Simulation summary

Task: estimate the LDA result for tetragonal V$_5$GaAl$_2$ [I4/mmm].
Answer: electronic density of states near the Fermi level (within about 0.2 eV) 0.858 states/eV per atom

Task: estimate the PBEsol result for a film with its surfaces parallel to the (111) planes of TaRh$_3$ (t ≈ 11 Å, outermost Rh atoms replaced with Zn).
Answer: electronic density of states near the Fermi level (within about 0.2 eV) 0.648 states/eV per atom

Task: estimate the r2SCAN+SOC result for monoclinic Ti$_2$Te$_3$ [C2/m].
Answer: electronic density of states near the Fermi level (within about 0.2 eV) 0.720 states/eV per atom

Task: estimate the HISS result for the (100) surface of monoclinic Pd$_4$AuIn [C2/m] (d$_{slab}$ = 8.4 Å).
Answer: electronic density of states near the Fermi level (within about 0.2 eV) 0.296 states/eV per atom

Task: estimate the HSE06 result for a (010) film of NbPd2 (about 10 Å thick, with Ni for the outermost Pd).
Answer: electronic density of states near the Fermi level (within about 0.2 eV) 0.557 states/eV per atom

Q: What does LDA give for the (10-10) surface of VAu3 [P63/mmc] (9.9 Å film) (remark: not the ground state)?
A: The electronic density of states near the Fermi level (within about 0.2 eV) is 1.094 states/eV per atom, the spin polarisation in the vicinity of the Fermi level is 54.85 % and the maximum spin magnetic moment on a single atom is 2.062 Bohr magnetons.

Q: What does HSE06 give for the (11$\bar{2}$0) surface of trigonal Co$_2$PtNiCu$_4$ [P3m1] (d$_{slab}$ = 5.1 Å)?
A: The electronic density of states near the Fermi level (within about 0.2 eV) is 0.247 states/eV per atom, the spin polarisation in the vicinity of the Fermi level is 3.81 % and the maximum spin magnetic moment on a single atom is 2.069 Bohr magnetons.

Task: estimate the LDA result for the (110) surface of tetragonal Nb$_4$Ru$_5$Zn [P4/mmm] (d$_{slab}$ = 8.9 Å) (remark: doubtful).
Answer: electronic density of states near the Fermi level (within about 0.2 eV) 0.640 states/eV per atom